Task: estimate the r2SCAN result for B on Si's site at the perfect screw dislocation in SiC (space group F-43m) (Burgers vector 1/2⟨110⟩, line along ⟨110⟩, core structure: glide set, reconstructed with a double period, one defect per 12.3 Å of line) (remark: this method missed its lab check in Si).
Answer: binding energy to the dislocation (positive if they attract, Fermi level 0.28 eV above the valence band) 2.51 eV and binding energy to the dislocation (positive if they attract, Fermi level 1.72 eV above the valence band) 0.64 eV